Calculated properties

formula  space group  case  method  result
LaYLuAlO6  R3  -  r2SCAN  highest zone-centre vibration of the computed cell 700.3 cm⁻¹; energy of mixing from Y2LuAlO6 and La2LuAlO6 in the R-3 structure 5.156 meV/atom
W2Mo4Co3Ru  Amm2  -  SevenNet-l3i5 (machine-learned potential)  highest zone-centre vibration of the computed cell 209.1 cm⁻¹
gold  Cmcm  -  EAM (force field)  highest zone-centre vibration of the computed cell 119.0 cm⁻¹
VCu2  Cmcm  keeping the VAu2 lattice  MACE-MPA-0 (machine-learned potential)  highest zone-centre vibration of the computed cell 146.4 cm⁻¹
MnZnO2  P-4m2  -  PET-OMat-S (machine-learned potential)  highest zone-centre vibration of the computed cell 486.3 cm⁻¹; energy of mixing from ZnO and MnO in the F-43m structure -6.102 meV/atom
SrCaPb2TeSe3  Pm  -  HSE06  highest zone-centre vibration of the computed cell 184.9 cm⁻¹
chalcopyrite ZnSiP2  I-42d  -  PBEsol  highest zone-centre vibration of the computed cell 483.0 cm⁻¹
Ir2Cu2Pd  C2/m  -  PET-MAD-S 1.6 (machine-learned potential)  highest zone-centre vibration of the computed cell 256.3 cm⁻¹; energy of mixing from Ir2Pd3 and Ir2Cu3 in the R-3m structure -56.35 meV/atom
Ga2TeS2  I41md  -  PBEsol  highest zone-centre vibration of the computed cell 376.5 cm⁻¹
SnGe3C4  Amm2  -  PBEsol  highest zone-centre vibration of the computed cell 788.6 cm⁻¹; energy of mixing from GeC and SnC in the P42/mnm structure 47.96 meV/atom
Mn2FeNi  Pmm2  -  MACE-MPA-0 (machine-learned potential)  highest zone-centre vibration of the computed cell 245.8 cm⁻¹; energy of mixing from MnFe and MnNi in the Pmmn structure 11.93 meV/atom
NaAlHfPbO6  R3  -  MACE-MPA-0+D3(BJ) (machine-learned potential)  highest zone-centre vibration of the computed cell 716.2 cm⁻¹; energy of mixing from NaAlPb2O6 and NaAlHf2O6 in the R3 structure 5.677 meV/atom
Cu3ZnO4  P-43m  -  PBEsol  highest zone-centre vibration of the computed cell 474.6 cm⁻¹; Poisson's ratio (Hill average) 0.429
ZrTi2C  C2/m  -  PET-MAD-S 1.6 (machine-learned potential)  highest zone-centre vibration of the computed cell 650.0 cm⁻¹
CdCl2  R-3m  -  PET-OMAD-S+D3(BJ) (machine-learned potential)  highest zone-centre vibration of the computed cell 242.4 cm⁻¹
Na2LiH2At  I4/mmm  -  r2SCAN  highest zone-centre vibration of the computed cell 897.2 cm⁻¹; energy of mixing from Na3H2At and Li3H2At in the I4/mmm structure -7.472 meV/atom
BeAu2SiS4  I-4  -  r2SCAN  highest zone-centre vibration of the computed cell 507.3 cm⁻¹
MgCdSi2Sb2As2  C2  -  LDA  highest zone-centre vibration of the computed cell 366.9 cm⁻¹
yttrium diselenide  C2/m  -  PBEsol  highest zone-centre vibration of the computed cell 277.9 cm⁻¹
Ti3Zn2Al  P2/m  -  PET-OMat-S (machine-learned potential)  highest zone-centre vibration of the computed cell 335.4 cm⁻¹
BeZnBr4  I222  -  HSE06+D3  highest zone-centre vibration of the computed cell 504.4 cm⁻¹
CoRhSi4  I422  -  SevenNet-l3i5 (machine-learned potential)  highest zone-centre vibration of the computed cell 362.9 cm⁻¹; energy of mixing from CoSi2 and RhSi2 in the I4/mcm structure 30.07 meV/atom
SrZrAs2O8  C2/m  -  r2SCAN  highest zone-centre vibration of the computed cell 947.6 cm⁻¹
tungsten trisulfide  P4/ncc  -  r2SCAN  highest zone-centre vibration of the computed cell 549.5 cm⁻¹
CsKPtC2  P3m1  -  r2SCAN  highest zone-centre vibration of the computed cell 1842 cm⁻¹
Sr3TiSn2O9  P-3m1  -  r2SCAN  highest zone-centre vibration of the computed cell 833.2 cm⁻¹
HfZr2Se6  R-3  -  r2SCAN+D3(BJ)  highest zone-centre vibration of the computed cell 243.8 cm⁻¹
CSi3  P2/m  -  PET-OMat-S (machine-learned potential)  highest zone-centre vibration of the computed cell 805.7 cm⁻¹
RaSnCl3F3  P1  -  r2SCAN  highest zone-centre vibration of the computed cell 512.0 cm⁻¹
Cu2HgSiSe4  I-42m  -  r2SCAN  highest zone-centre vibration of the computed cell 404.2 cm⁻¹
BaMgO2  Pmma  -  PBEsol  highest zone-centre vibration of the computed cell 578.3 cm⁻¹
CuNi2Sn  P4/mmm  -  PET-OMat-S (machine-learned potential)  highest zone-centre vibration of the computed cell 250.9 cm⁻¹